Calculated properties

crystal & space group & case & method & mean outward shift of the defect site's first shell of neighbours [Å] & largest shift of a host atom [Å] \\
\hline
β-Si3N4 & P63/m & neutral Si vacancy, 28-atom cell & GGA-PBE & 0.132 & 0.196 \\
Zr$_2$CSn MAX phase & - & neutral Sn-site vacancy, 32-atom cell & r²SCAN & -0.009 & 0.061 \\
CdZn$_3$S$_3$Se & Cm & neutral Zn antisite on the S site (site 4 of 6), 32-atom cell & GGA-PBEsol & 0.023 & 0.760 \\
Si$_6$C$_5$Ge & P1 & neutral Si antisite on the C site (site 4 of 5), 24-atom cell & GGA-PBEsol & 0.240 & 0.247 \\
HfZr2N3 & Cm & neutral N vacancy (site 6 of 6), 36-atom cell & r²SCAN & 0.032 & 0.091 \\
intermetallic LiMg & Amm2 & neutral Li-site vacancy, under -1.5% of biaxial strain in the (10-10) plane, 32-atom cell & GGA-PBE & -0.009 & 0.063 \\
Ge2STe & R3m & neutral Ge-on-Te antisite, 28-atom cell & rev-vdW-DF2 & -0.248 & 0.288 \\
strontium titanium tantalum oxide Sr$_2$TiTaO$_6$ & P4/mmm & neutral Sr-site vacancy, 30-atom cell & GGA-PBEsol & 0.067 & 0.107 \\